harmonic transition-state theory on r2SCAN+rVV10//rev-vdW-DF2 gives the elementary step CH2N(CH2)CHC* → CH2N(CH)CHC* + H* on the Ni-terminated (100) surface of δ-Ni2Si (axes b < a < c) (remark: the same calculation in rev-vdW-DF2 missed its lab check on barriers) a log10 of the forward rate constant in s⁻¹ (200 °C) of 5.7, a log10 of the forward rate constant in s⁻¹ (300 °C) of 7.0, a log10 of the forward rate constant in s⁻¹ (400 °C) of 7.9 and a log10 of the backward rate constant in s⁻¹ (300 °C, per site at unit coverages) of 10.4. harmonic transition-state theory on rev-vdW-DF2 predicts that BHF(a) → BH(a) + F(a) on the Ir(111) facet (remark: this method missed its lab check on barriers; only an estimate, as no saddle converged) has a log10 of the forward rate constant in s⁻¹ (200 °C) of 2.9, a log10 of the forward rate constant in s⁻¹ (300 °C) of 4.4, a log10 of the forward rate constant in s⁻¹ (400 °C) of 5.6 and a log10 of the backward rate constant in s⁻¹ (300 °C, per site at unit coverages) of 9.2. harmonic transition-state theory on r2SCAN+rVV10//rev-vdW-DF2 gives surface decomposition of SiF2CH3* to SiFCH3* + F* on the Si termination of tetragonal-phase WSi2(112) (remark: the same calculation in rev-vdW-DF2 missed its lab check on barriers; no saddle, as the path falls straight to the products) a log10 of the forward rate constant in s⁻¹ (200 °C) of 9.1, a log10 of the forward rate constant in s⁻¹ (300 °C) of 9.7, a log10 of the forward rate constant in s⁻¹ (400 °C) of 10.0 and a log10 of the backward rate constant in s⁻¹ (300 °C, per site at unit coverages) of 7.6. harmonic transition-state theory on RPBE//rev-vdW-DF2 predicts that the step c-[CH2CH2CH2CHCH](ad) → c-[CH2CH2CHCHCH](ad) + H(ad) on the Si-terminated (011) facet of MnP-structured RhSi (b < a < c) has a log10 of the forward rate constant in s⁻¹ (200 °C) of 6.4, a log10 of the forward rate constant in s⁻¹ (300 °C) of 7.7, a log10 of the forward rate constant in s⁻¹ (400 °C) of 8.6, a log10 of the backward rate constant in s⁻¹ (300 °C, per site at unit coverages) of 8.4 and a log10 of the reaction probability per collision from the gas (300 °C) of -10.0. harmonic transition-state theory on r2SCAN+rVV10//rev-vdW-DF2 predicts that the surface reaction Ta(N(CH3)2)4(ads) → Ta(N(CH3)2)3(ads) + N(CH3)2(ads) on Al3Ta(110) with Al termination (remark: the same calculation in rev-vdW-DF2 missed its lab check on barriers; the barrier may be too low, as DFT didn't follow the whole path) has a log10 of the forward rate constant in s⁻¹ (200 °C) of 6.5, a log10 of the forward rate constant in s⁻¹ (300 °C) of 7.7, a log10 of the forward rate constant in s⁻¹ (400 °C) of 8.5 and a log10 of the backward rate constant in s⁻¹ (300 °C, per site at unit coverages) of -2.8. harmonic transition-state theory on optB88-vdW//rev-vdW-DF2 gives the reaction ScBr* → Sc* + Br* on Al/Sc-terminated Al3Sc(111) precovered with 13.8 Al per nm² (surface cell area 1.16 nm²) (remark: the same calculation in rev-vdW-DF2 missed its lab check on clean surfaces' barriers) a log10 of the forward rate constant in s⁻¹ (200 °C) of -0.9, a log10 of the forward rate constant in s⁻¹ (300 °C) of 1.4, a log10 of the forward rate constant in s⁻¹ (400 °C) of 3.0 and a log10 of the backward rate constant in s⁻¹ (300 °C, per site at unit coverages) of 11.4. harmonic transition-state theory on RPBE//rev-vdW-DF2 predicts that bond scission in SiBrI* yielding SiBr* + I* on Si-terminated HfSi(210) (axes chosen so that b < c < a) has a log10 of the forward rate constant in s⁻¹ (200 °C) of 11.1, a log10 of the forward rate constant in s⁻¹ (300 °C) of 11.4, a log10 of the forward rate constant in s⁻¹ (400 °C) of 11.6 and a log10 of the backward rate constant in s⁻¹ (300 °C, per site at unit coverages) of 9.6. harmonic transition-state theory on optB88-vdW//rev-vdW-DF2 gives scission of surface-bound CH3N(C)CH3 into surface-bound N(CH3)2 and a carbon adatom on the Al/Ni termination of NiAl(110) (remark: the same calculation in rev-vdW-DF2 missed its lab check on barriers) a log10 of the forward rate constant in s⁻¹ (200 °C) of 3.6, a log10 of the forward rate constant in s⁻¹ (300 °C) of 5.0, a log10 of the forward rate constant in s⁻¹ (400 °C) of 6.0 and a log10 of the backward rate constant in s⁻¹ (300 °C, per site at unit coverages) of 6.9.